Simulation summary

Ra2N2Br in C2/c; r2SCAN+rVV10; smallest nitrogen–nitrogen separation d_min 1.29 Å; minimum Ra–N interatomic distance 2.62 Å; minimum Ra–Br interatomic distance 3.48 Å
zirconium fluoride (ZrF₄) in P4₂/m, #84; r²SCAN; minimum Zr–F interatomic distance 2.04 Å